r2SCAN run on P diffusion along the (11-24)[1-100] symmetric tilt grain boundary in hcp Ru (remark: this method missed its lab check) finished: segregation energy referenced to the solute's lowest-energy site in bulk Ru (negative values favor segregation) = -2.21 eV